Within r²SCAN+rVV10, CsSc5Zr2Te12 (No. 12) is found to have an enthalpy of formation of -1.3 eV/atom. Si4B2O11 (No. 2) was studied in r²SCAN+rVV10, where its enthalpy of formation equals -2.8 eV/atom. Within r²SCAN+rVV10, WTe3O12 (P21) (no spin) is found to have an enthalpy of formation of -1.3 eV/atom. Ca5Cu4AuN5 (P42/m) was studied in r²SCAN, where its volumetric mass density equals 5.12 g cm⁻³, its energy relative to the most stable decomposition products equals 29 meV/atom and its cohesive energy per atom equals 4.20 eV/atom.